First-principles data

r2SCAN on HSE06 geometries predicts that C_{B}-C_{B} in zinc-blende boron nitride (charge -1, spin 1/2, about C1 symmetry, nucleus: B with 4 N at 1.47 to 1.58 Å, 2.86 Å from the atom with the most spin) (remark: this charge is never the stable one) has a CQ(¹¹B) of -0.90 MHz and a Voronoi spin population of the atom of 0.006 electrons.